transition-state theory with Eckart tunneling on ωB97M-V//ωB97X-D3(BJ) predicts that the gas-phase protolysis MoH2(EtCp)2 + N2H4 → MoH(NH2NH)(EtCp)2 + H2 (remark: this method missed its lab check on rates) has a decadic logarithm of the reaction rate constant in cm³ per molecule per second at 100 °C in the high-pressure limit of -49.8, a decadic logarithm of the reaction rate constant in cm³ per molecule per second at 200 °C in the high-pressure limit of -42.5, a decadic logarithm of the reaction rate constant in cm³ per molecule per second at 300 °C in the high-pressure limit of -37.6 and a decadic logarithm of the reaction rate constant in cm³ per molecule per second at 400 °C in the high-pressure limit of -34.2.
transition-state theory with Eckart tunneling on PW6B95-D3(BJ)//ωB97X-D3(BJ) gives the oxidative addition Ir(CH₂CHCH₂)(CO)₂(g) + H₂O(g) → IrH(CH₂CHCH₂)(OH)(CO)₂(g) (remark: the same calculation in ωB97M-V missed its lab check on rates; may be far slower at low pressure) a decadic logarithm of the reaction rate constant in cm³ per molecule per second at 100 °C in the high-pressure limit of -34.8, a decadic logarithm of the reaction rate constant in cm³ per molecule per second at 200 °C in the high-pressure limit of -30.4, a decadic logarithm of the reaction rate constant in cm³ per molecule per second at 300 °C in the high-pressure limit of -27.4 and a decadic logarithm of the reaction rate constant in cm³ per molecule per second at 400 °C in the high-pressure limit of -25.3.
transition-state theory with Eckart tunneling on ωB97M-V//ωB97X-D3(BJ) predicts that the silyl-transfer reaction SnCl₂ + SiHCl₃ → Sn(SiCl₃)Cl + HCl in the gas phase (remark: not checked against measurements) has a decadic logarithm of the reaction rate constant in cm³ per molecule per second at 100 °C in the high-pressure limit of -34.4, a decadic logarithm of the reaction rate constant in cm³ per molecule per second at 200 °C in the high-pressure limit of -30.2, a decadic logarithm of the reaction rate constant in cm³ per molecule per second at 300 °C in the high-pressure limit of -27.5 and a decadic logarithm of the reaction rate constant in cm³ per molecule per second at 400 °C in the high-pressure limit of -25.5.
transition-state theory with Eckart tunneling on PBE0-D3(BJ)//ωB97X-D3(BJ) gives the gas-phase abstraction Nb((CH3)3CN)(N(CH3)2)3 + CH3 → Nb(CH3C(CH2)(CH3)N)(N(CH3)2)3 + CH4 (remark: not checked against measurements) a decadic logarithm of the reaction rate constant in cm³ per molecule per second at 100 °C in the high-pressure limit of -17.4, a decadic logarithm of the reaction rate constant in cm³ per molecule per second at 200 °C in the high-pressure limit of -16.6, a decadic logarithm of the reaction rate constant in cm³ per molecule per second at 300 °C in the high-pressure limit of -16.0 and a decadic logarithm of the reaction rate constant in cm³ per molecule per second at 400 °C in the high-pressure limit of -15.5.
transition-state theory with Eckart tunneling on PBE0-D3(BJ)//ωB97X-D3(BJ) gives the gas-phase formation of TiCl₃I and SiH₂ICH₃ from Ti(CH₃)Cl₃ and SiH₂I₂ via ligand exchange (remark: not checked against measurements) a decadic logarithm of the reaction rate constant in cm³ per molecule per second at 100 °C in the high-pressure limit of -29.5, a decadic logarithm of the reaction rate constant in cm³ per molecule per second at 200 °C in the high-pressure limit of -26.8, a decadic logarithm of the reaction rate constant in cm³ per molecule per second at 300 °C in the high-pressure limit of -25.0 and a decadic logarithm of the reaction rate constant in cm³ per molecule per second at 400 °C in the high-pressure limit of -23.7.
transition-state theory with Eckart tunneling on PBE0-D3(BJ)//ωB97X-D3(BJ) predicts that the gas-phase ligand exchange Ti(N(CH3)2)3Cp + AlCl3 → Ti(N(CH3)2)3Cl + AlCpCl2 (remark: not checked against measurements; a lower saddle may exist; a far lower saddle may exist; the pair may be trapped as a complex; another path may be far faster) has a decadic logarithm of the reaction rate constant in cm³ per molecule per second at 100 °C in the high-pressure limit of -14.7, a decadic logarithm of the reaction rate constant in cm³ per molecule per second at 200 °C in the high-pressure limit of -15.0, a decadic logarithm of the reaction rate constant in cm³ per molecule per second at 300 °C in the high-pressure limit of -15.1 and a decadic logarithm of the reaction rate constant in cm³ per molecule per second at 400 °C in the high-pressure limit of -15.2.
transition-state theory with Eckart tunneling on r²SCAN-D4//ωB97X-D3(BJ) gives Ga(C₂H₅)₃ + CH₃SH → Ga(C₂H₅)₂(CH₃S) + C₂H₆ (gas-phase protonolysis) (remark: the same calculation in ωB97M-V missed its lab check on rates) a decadic logarithm of the reaction rate constant in cm³ per molecule per second at 100 °C in the high-pressure limit of -16.8, a decadic logarithm of the reaction rate constant in cm³ per molecule per second at 200 °C in the high-pressure limit of -16.4, a decadic logarithm of the reaction rate constant in cm³ per molecule per second at 300 °C in the high-pressure limit of -16.1 and a decadic logarithm of the reaction rate constant in cm³ per molecule per second at 400 °C in the high-pressure limit of -15.9.
transition-state theory with Eckart tunneling on ωB97M-V//ωB97X-D3(BJ) gives the gas-phase reaction Ta((CH₃)₃CN)(N(CH₃)₂)3 + Si₂H₆ → Ta(SiH₃NC(CH₃)₃)(N(CH₃)₂)3(SiH₃) (remark: not checked against measurements; a lower saddle may exist; may be far slower at low pressure) a decadic logarithm of the reaction rate constant in cm³ per molecule per second at 100 °C in the high-pressure limit of -33.6, a decadic logarithm of the reaction rate constant in cm³ per molecule per second at 200 °C in the high-pressure limit of -29.8, a decadic logarithm of the reaction rate constant in cm³ per molecule per second at 300 °C in the high-pressure limit of -27.4 and a decadic logarithm of the reaction rate constant in cm³ per molecule per second at 400 °C in the high-pressure limit of -25.6.
transition-state theory with Eckart tunneling on PW6B95-D3(BJ)//ωB97X-D3(BJ) gives the gas-phase ligand-exchange reaction Ni(acac)2 + SiCl₄ → Ni(acac)Cl + SiCl₃OC(CH₃)(CHC(CH₃)(O)) (acac: acetylacetonate) (remark: not checked against measurements; a ground state's spin is unsure; overstated, as the saddle lies below the reactants) a decadic logarithm of the reaction rate constant in cm³ per molecule per second at 100 °C in the high-pressure limit of -17.1, a decadic logarithm of the reaction rate constant in cm³ per molecule per second at 200 °C in the high-pressure limit of -16.8, a decadic logarithm of the reaction rate constant in cm³ per molecule per second at 300 °C in the high-pressure limit of -16.7 and a decadic logarithm of the reaction rate constant in cm³ per molecule per second at 400 °C in the high-pressure limit of -16.5.
transition-state theory with Eckart tunneling on r²SCAN-D4//ωB97X-D3(BJ) predicts that the gas-phase protolysis In(CH3)3 + CH3SH → In(CH3S)(CH3)2 + CH4 (remark: the same calculation in ωB97M-V missed its lab check on rates) has a decadic logarithm of the reaction rate constant in cm³ per molecule per second at 100 °C in the high-pressure limit of -16.9, a decadic logarithm of the reaction rate constant in cm³ per molecule per second at 200 °C in the high-pressure limit of -16.5, a decadic logarithm of the reaction rate constant in cm³ per molecule per second at 300 °C in the high-pressure limit of -16.1 and a decadic logarithm of the reaction rate constant in cm³ per molecule per second at 400 °C in the high-pressure limit of -15.9.
transition-state theory with Eckart tunneling on ωB97M-V//ωB97X-D3(BJ) gives the gas-phase formation of MoO₂BrCl and TiBrCl₃ from MoO₂Br₂ and TiCl₄ via ligand exchange (remark: not checked against measurements; a lower saddle may exist) a decadic logarithm of the reaction rate constant in cm³ per molecule per second at 100 °C in the high-pressure limit of -19.6, a decadic logarithm of the reaction rate constant in cm³ per molecule per second at 200 °C in the high-pressure limit of -18.8, a decadic logarithm of the reaction rate constant in cm³ per molecule per second at 300 °C in the high-pressure limit of -18.2 and a decadic logarithm of the reaction rate constant in cm³ per molecule per second at 400 °C in the high-pressure limit of -17.8.
transition-state theory with Eckart tunneling on PBE0-D3(BJ)//ωB97X-D3(BJ) gives the gas-phase oxygen atom transfer (OAT) reaction of Mo(CH₂CHCHCH₂)₂ with N₂O forming MoO(CH₂CHCHCH₂)₂ and N₂ (remark: the same calculation in ωB97M-V missed its lab check on rates; needs a change of spin, so may be far slower; overstated, as the saddle lies below the reactants; a far lower saddle may exist) a common logarithm of the limiting high-pressure second-order rate constant in cm³/(molecule·s) at 100 °C via the triplet pathway of -10.6, a common logarithm of the limiting high-pressure second-order rate constant in cm³/(molecule·s) at 200 °C via the triplet pathway of -11.2, a common logarithm of the limiting high-pressure second-order rate constant in cm³/(molecule·s) at 300 °C via the triplet pathway of -11.6 and a common logarithm of the limiting high-pressure second-order rate constant in cm³/(molecule·s) at 400 °C via the triplet pathway of -11.8.
transition-state theory with Eckart tunneling on PBE0-D3(BJ)//ωB97X-D3(BJ) predicts that the gas-phase ligand exchange Sn(CH3)4 + Si(CH3)3(N(CH3)2) → Sn(N(CH3)2)(CH3)3 + Si(CH3)4 (remark: not checked against measurements) has a decadic logarithm of the reaction rate constant in cm³ per molecule per second at 100 °C in the high-pressure limit of -47.2, a decadic logarithm of the reaction rate constant in cm³ per molecule per second at 200 °C in the high-pressure limit of -40.9, a decadic logarithm of the reaction rate constant in cm³ per molecule per second at 300 °C in the high-pressure limit of -36.7 and a decadic logarithm of the reaction rate constant in cm³ per molecule per second at 400 °C in the high-pressure limit of -33.7.
transition-state theory with Eckart tunneling on PBE0-D3(BJ)//ωB97X-D3(BJ) predicts that SnHCl + H₂ → SnH₂ + HCl (gas-phase protonolysis) (remark: the same calculation in ωB97M-V missed its lab check on rates) has a decadic logarithm of the reaction rate constant in cm³ per molecule per second at 100 °C in the high-pressure limit of -26.1, a decadic logarithm of the reaction rate constant in cm³ per molecule per second at 200 °C in the high-pressure limit of -22.6, a decadic logarithm of the reaction rate constant in cm³ per molecule per second at 300 °C in the high-pressure limit of -20.6 and a decadic logarithm of the reaction rate constant in cm³ per molecule per second at 400 °C in the high-pressure limit of -19.2.
transition-state theory with Eckart tunneling on PBE0-D3(BJ)//ωB97X-D3(BJ) predicts that the gas-phase insertion Pt(CH3)2(CO)2 + SiF2 → Pt(SiF2CH3)(CH3)(CO)2 (remark: the same calculation in ωB97M-V missed its lab check on rates; may be far slower at low pressure) has a decadic logarithm of the reaction rate constant in cm³ per molecule per second at 100 °C in the high-pressure limit of -14.2, a decadic logarithm of the reaction rate constant in cm³ per molecule per second at 200 °C in the high-pressure limit of -14.4, a decadic logarithm of the reaction rate constant in cm³ per molecule per second at 300 °C in the high-pressure limit of -14.5 and a decadic logarithm of the reaction rate constant in cm³ per molecule per second at 400 °C in the high-pressure limit of -14.5.
transition-state theory with Eckart tunneling on PBE0-D3(BJ)//ωB97X-D3(BJ) gives SiH(CH₃)₃ + CH₃SH → SiH(CH₃)₂(SCH₃) + CH₄ (gas-phase protonolysis) (remark: the same calculation in ωB97M-V missed its lab check on rates) a decadic logarithm of the reaction rate constant in cm³ per molecule per second at 100 °C in the high-pressure limit of -41.8, a decadic logarithm of the reaction rate constant in cm³ per molecule per second at 200 °C in the high-pressure limit of -36.1, a decadic logarithm of the reaction rate constant in cm³ per molecule per second at 300 °C in the high-pressure limit of -32.2 and a decadic logarithm of the reaction rate constant in cm³ per molecule per second at 400 °C in the high-pressure limit of -29.5.
transition-state theory with Eckart tunneling on r²SCAN-D4//ωB97X-D3(BJ) predicts that the gas-phase silylation SiBr4 + Si2Cl6 → SiBr3SiCl3 + SiBrCl3 (remark: not checked against measurements) has a decadic logarithm of the reaction rate constant in cm³ per molecule per second at 100 °C in the high-pressure limit of -60.6, a decadic logarithm of the reaction rate constant in cm³ per molecule per second at 200 °C in the high-pressure limit of -51.0, a decadic logarithm of the reaction rate constant in cm³ per molecule per second at 300 °C in the high-pressure limit of -44.8 and a decadic logarithm of the reaction rate constant in cm³ per molecule per second at 400 °C in the high-pressure limit of -40.4.
transition-state theory with Eckart tunneling on CCSD(T)//ωB97X-D3(BJ) gives the gas-phase ligand exchange WHF5 + SiH4 → WH2F4 + SiH3F (remark: not checked against measurements; its basis overbinds saddles with such heavy atoms, so the barrier is probably too low) a decadic logarithm of the reaction rate constant in cm³ per molecule per second at 100 °C in the high-pressure limit of -17.4, a decadic logarithm of the reaction rate constant in cm³ per molecule per second at 200 °C in the high-pressure limit of -16.6, a decadic logarithm of the reaction rate constant in cm³ per molecule per second at 300 °C in the high-pressure limit of -16.1 and a decadic logarithm of the reaction rate constant in cm³ per molecule per second at 400 °C in the high-pressure limit of -15.7.
transition-state theory with Eckart tunneling on PW6B95-D3(BJ)//ωB97X-D3(BJ) gives Ta(CH₃)₃Cl₂ + HBr → Ta(CH₃)₃BrCl + HCl (gas-phase protonolysis) (remark: the same calculation in ωB97M-V missed its lab check on rates) a decadic logarithm of the reaction rate constant in cm³ per molecule per second at 100 °C in the high-pressure limit of -21.0, a decadic logarithm of the reaction rate constant in cm³ per molecule per second at 200 °C in the high-pressure limit of -19.4, a decadic logarithm of the reaction rate constant in cm³ per molecule per second at 300 °C in the high-pressure limit of -18.3 and a decadic logarithm of the reaction rate constant in cm³ per molecule per second at 400 °C in the high-pressure limit of -17.5.
transition-state theory with Eckart tunneling on r²SCAN-D4//ωB97X-D3(BJ) gives the gas-phase ligand-exchange reaction Ni(acac)2 + SiH₂I₂ → Ni(acac)I + SiH₂IOC(CH₃)(CHC(CH₃)(O)) (acac: acetylacetonate) (remark: not checked against measurements; a ground state's spin is unsure; overstated, as the saddle lies below the reactants) a decadic logarithm of the reaction rate constant in cm³ per molecule per second at 100 °C in the high-pressure limit of -18.8, a decadic logarithm of the reaction rate constant in cm³ per molecule per second at 200 °C in the high-pressure limit of -18.4, a decadic logarithm of the reaction rate constant in cm³ per molecule per second at 300 °C in the high-pressure limit of -18.2 and a decadic logarithm of the reaction rate constant in cm³ per molecule per second at 400 °C in the high-pressure limit of -18.0.
transition-state theory with Eckart tunneling on CCSD(T)//ωB97X-D3(BJ) gives Al(C₂H₅)F₂ + HF → AlF₃ + C₂H₆ (gas-phase protonolysis) (remark: the same calculation in ωB97M-V missed its lab check on rates; overstated, as the saddle lies below the reactants) a decadic logarithm of the reaction rate constant in cm³ per molecule per second at 100 °C in the high-pressure limit of -11.2, a decadic logarithm of the reaction rate constant in cm³ per molecule per second at 200 °C in the high-pressure limit of -11.6, a decadic logarithm of the reaction rate constant in cm³ per molecule per second at 300 °C in the high-pressure limit of -11.8 and a decadic logarithm of the reaction rate constant in cm³ per molecule per second at 400 °C in the high-pressure limit of -12.0.
transition-state theory with Eckart tunneling on PW6B95-D3(BJ)//ωB97X-D3(BJ) gives the gas-phase formation of B(CH₃)₃ and Al(CH₃)₂Cl from BCl(CH₃)₂ and Al(CH₃)₃ via ligand exchange (remark: not checked against measurements; overstated, as the saddle lies below the reactants) a decadic logarithm of the reaction rate constant in cm³ per molecule per second at 100 °C in the high-pressure limit of -13.1, a decadic logarithm of the reaction rate constant in cm³ per molecule per second at 200 °C in the high-pressure limit of -13.5, a decadic logarithm of the reaction rate constant in cm³ per molecule per second at 300 °C in the high-pressure limit of -13.7 and a decadic logarithm of the reaction rate constant in cm³ per molecule per second at 400 °C in the high-pressure limit of -13.8.
transition-state theory with Eckart tunneling on ωB97M-V//ωB97X-D3(BJ) predicts that the gas-phase reaction EtCpRh(CO)2 + N₂H₄ → Rh(NH₂NH)(CO)₂ + EtCpH (EtCpH: 1-ethylcyclopentadiene) (remark: this method missed its lab check on rates) has a decadic logarithm of the reaction rate constant in cm³ per molecule per second at 100 °C in the high-pressure limit of -32.5, a decadic logarithm of the reaction rate constant in cm³ per molecule per second at 200 °C in the high-pressure limit of -28.7, a decadic logarithm of the reaction rate constant in cm³ per molecule per second at 300 °C in the high-pressure limit of -26.2 and a decadic logarithm of the reaction rate constant in cm³ per molecule per second at 400 °C in the high-pressure limit of -24.5.
transition-state theory with Eckart tunneling on PBE0-D3(BJ)//ωB97X-D3(BJ) gives the vapor-phase protolysis SiI(CH₃)₂(N(CH₃)₂) + HI → SiI₂(CH₃)(N(CH₃)₂) + CH₄ (remark: the same calculation in ωB97M-V missed its lab check on rates) a decadic logarithm of the reaction rate constant in cm³ per molecule per second at 100 °C in the high-pressure limit of -35.5, a decadic logarithm of the reaction rate constant in cm³ per molecule per second at 200 °C in the high-pressure limit of -30.9, a decadic logarithm of the reaction rate constant in cm³ per molecule per second at 300 °C in the high-pressure limit of -27.9 and a decadic logarithm of the reaction rate constant in cm³ per molecule per second at 400 °C in the high-pressure limit of -25.8.
transition-state theory with Eckart tunneling on PBE0-D3(BJ)//ωB97X-D3(BJ) gives the gas-phase insertion MoCp2Cl2 + SiF2 → Mo(SiClF2)Cp2Cl (remark: the same calculation in ωB97M-V missed its lab check on rates; spin-contaminated; may be far slower at low pressure) a decadic logarithm of the reaction rate constant in cm³ per molecule per second at 100 °C in the high-pressure limit of -17.7, a decadic logarithm of the reaction rate constant in cm³ per molecule per second at 200 °C in the high-pressure limit of -17.4, a decadic logarithm of the reaction rate constant in cm³ per molecule per second at 300 °C in the high-pressure limit of -17.1 and a decadic logarithm of the reaction rate constant in cm³ per molecule per second at 400 °C in the high-pressure limit of -16.8.
transition-state theory with Eckart tunneling on ωB97M-V//ωB97X-D3(BJ) gives Pt(CH₃O)Cl(CO)₂ + CH₃OH → Pt(CH₃O)₂(CO)₂ + HCl (gas-phase protonolysis) (remark: this method missed its lab check on rates; a lower saddle may exist) a decadic logarithm of the reaction rate constant in cm³ per molecule per second at 100 °C in the high-pressure limit of -22.7, a decadic logarithm of the reaction rate constant in cm³ per molecule per second at 200 °C in the high-pressure limit of -20.9, a decadic logarithm of the reaction rate constant in cm³ per molecule per second at 300 °C in the high-pressure limit of -19.7 and a decadic logarithm of the reaction rate constant in cm³ per molecule per second at 400 °C in the high-pressure limit of -19.0.
transition-state theory with Eckart tunneling on ωB97M-V//ωB97X-D3(BJ) predicts that the gas-phase protolysis Ta(CH3O)3(OH)2 + H2O → Ta(CH3O)2(OH)3 + CH3OH (remark: this method missed its lab check on rates; overstated, as the saddle lies below the reactants) has a decadic logarithm of the reaction rate constant in cm³ per molecule per second at 100 °C in the high-pressure limit of -13.1, a decadic logarithm of the reaction rate constant in cm³ per molecule per second at 200 °C in the high-pressure limit of -13.3, a decadic logarithm of the reaction rate constant in cm³ per molecule per second at 300 °C in the high-pressure limit of -13.4 and a decadic logarithm of the reaction rate constant in cm³ per molecule per second at 400 °C in the high-pressure limit of -13.5.
transition-state theory with Eckart tunneling on PBE0-D3(BJ)//ωB97X-D3(BJ) predicts that the gas-phase oxidative addition MoHCp(CO)2 + CH4 → MoH2(CH3)Cp(CO)2 (remark: the same calculation in ωB97M-V missed its lab check on rates; may be far slower at low pressure) has a decadic logarithm of the reaction rate constant in cm³ per molecule per second at 100 °C in the high-pressure limit of -13.8, a decadic logarithm of the reaction rate constant in cm³ per molecule per second at 200 °C in the high-pressure limit of -13.7, a decadic logarithm of the reaction rate constant in cm³ per molecule per second at 300 °C in the high-pressure limit of -13.6 and a decadic logarithm of the reaction rate constant in cm³ per molecule per second at 400 °C in the high-pressure limit of -13.5.
transition-state theory with Eckart tunneling on PW6B95-D3(BJ)//ωB97X-D3(BJ) predicts that MoO₂Br₂ + CH₃SH → MoO₂(CH₃S)Br + HBr (gas-phase protonolysis) (remark: the same calculation in ωB97M-V missed its lab check on rates) has a decadic logarithm of the reaction rate constant in cm³ per molecule per second at 100 °C in the high-pressure limit of -22.8, a decadic logarithm of the reaction rate constant in cm³ per molecule per second at 200 °C in the high-pressure limit of -21.0, a decadic logarithm of the reaction rate constant in cm³ per molecule per second at 300 °C in the high-pressure limit of -19.9 and a decadic logarithm of the reaction rate constant in cm³ per molecule per second at 400 °C in the high-pressure limit of -19.0.
transition-state theory with Eckart tunneling on r²SCAN-D4//ωB97X-D3(BJ) predicts that the gas-phase reaction Mo(cyclo[CH2CHCHCHCHCHCH])(CO)2 + Si(OH)(OSiH3)3 → MoH(OSi(OSiH3)3)(cyclo[CH2CHCHCHCHCHCH])(CO)2 (second reactant: a molecular model of a lone silanol; surface modeled: silica) (remark: not checked against measurements; overstated, as the saddle lies below the reactants) has a decadic logarithm of the reaction rate constant in cm³ per molecule per second at 100 °C in the high-pressure limit of -13.5, a decadic logarithm of the reaction rate constant in cm³ per molecule per second at 200 °C in the high-pressure limit of -14.2, a decadic logarithm of the reaction rate constant in cm³ per molecule per second at 300 °C in the high-pressure limit of -14.7 and a decadic logarithm of the reaction rate constant in cm³ per molecule per second at 400 °C in the high-pressure limit of -15.0.
transition-state theory with Eckart tunneling on ωB97M-V//ωB97X-D3(BJ) gives the gas-phase silylation Ti(N(CH3)2)2Cl2 + Si2H6 → Ti(N(CH3)2)(SiH3)Cl2 + SiH3N(CH3)2 (remark: not checked against measurements) a decadic logarithm of the reaction rate constant in cm³ per molecule per second at 100 °C in the high-pressure limit of -31.7, a decadic logarithm of the reaction rate constant in cm³ per molecule per second at 200 °C in the high-pressure limit of -28.5, a decadic logarithm of the reaction rate constant in cm³ per molecule per second at 300 °C in the high-pressure limit of -26.3 and a decadic logarithm of the reaction rate constant in cm³ per molecule per second at 400 °C in the high-pressure limit of -24.8.
transition-state theory with Eckart tunneling on PW6B95-D3(BJ)//ωB97X-D3(BJ) predicts that the oxidative addition Rh(CH₂CHCH₂)(CO)₂(g) + H₂S(g) → RhH(CH₂CHCH₂)(SH)(CO)₂(g) (remark: the same calculation in ωB97M-V missed its lab check on rates; may be far slower at low pressure) has a decadic logarithm of the reaction rate constant in cm³ per molecule per second at 100 °C in the high-pressure limit of -23.7, a decadic logarithm of the reaction rate constant in cm³ per molecule per second at 200 °C in the high-pressure limit of -21.6, a decadic logarithm of the reaction rate constant in cm³ per molecule per second at 300 °C in the high-pressure limit of -20.1 and a decadic logarithm of the reaction rate constant in cm³ per molecule per second at 400 °C in the high-pressure limit of -19.1.